| Compound | Case | Functional | Remark | Result |
|---|---|---|---|---|
| Rh(111) (clean surface) | ordered monolayer of the phosphonic acid C6H7O3P (R-PO(OH)2 → RPO3H* + ½ H2, R = phenyl), surface density 3.22 molecules per nm², 1 in each cell | BEEF-vdW on rev-vdW-DF2 geometries | this kind of calculation missed its lab check; such changes were mostly too negative | work function change upon coating -1.43 eV |
| bare wurtzite ZnO(10-10) | ordered monolayer of the alcohol C8H18O (R-OH → RO* + H*, R = octyl, H* on a surface anion), surface density 3.98 molecules per nm², 2 in each cell | optB88-vdW on rev-vdW-DF2 geometries | this kind of calculation missed its lab check; such changes were mostly too negative; protons moved, so the layer isn't quite the equation's product | surface-dipole contribution to the work function change on coating (vacuum-level step, no band bending) -0.97 eV |